- one Si atom on free-standing graphene with a single C vacancy whose 3 rim atoms are replaced by N, at the transition state for permeation: r2SCAN+rVV10 distance to the membrane center plane 0.02 Å, Bader charge on Si 2.96 e, local magnetic moment of Si (PAW sphere) 0.00 μ_B, nearest-neighbor distance from guest Si to sheet N 1.59 Å, maximum displacement of the membrane atoms 0.23 Å, host-sheet strain energy E_strain 1.99 eV
- individual P atom on a defect-free, free-standing trigonal prismatic (1H) WSe2 monolayer, at its landing site: r2SCAN+rVV10 distance to the membrane center plane 3.78 Å, Bader charge on P 0.02 e, local magnetic moment of P (PAW sphere) 0.37 μ_B, nearest-neighbor distance from guest P to sheet Se 2.18 Å, maximum displacement of the membrane atoms 0.06 Å, net spin moment 1 μ_B